Calculated properties

Compound & Case & Functional & Remark & Bader charge of the attacked Ta [e] & Bader charge of the leaving N [e] \\
\hline
amorphous phase of Ta₃N₅ & reaction Ta-N + H2 → Ta-H + H-N of one molecule with one Ta-N bond, at one 2.15 Å bond picked as typical, with the attacked Ta bonded to 6 N, and the leaving N to 4 Ta at angles of 77°, 103° and 163° to the bond, before the molecule comes & r2SCAN+rVV10 & a learned potential made the glass & 2.56 & -1.60 \\